DFT results

transition-state theory on optB88-vdW//r2SCAN+rVV10 (no better than guessing on published processes) gives the initial uptake of bis(cyclopentadienyl)dimethylhafnium after the inhibitor acetylacetone (enol) (100 Pa; a layer with a one-molecule gap in each cell wherever it stays) on clean (110) surface of tungsten in comparison with amorphous SiO<sub>2</sub> bearing 4.1 OH per square nanometer (10 Pa precursor partial pressure) (remark: r2SCAN+rVV10 missed its lab check on sticking probabilities; first steps on ideal surfaces, not a film's selectivity; one patch of a glass that a learned potential made; the slab has a lower form; this approach missed its lab check on selectivity; uptake on W(110) is rough) a log10 of the uptake selectivity for W(110) over SiO<sub>2</sub> (ratio of rates) at 150 °C of 0.0.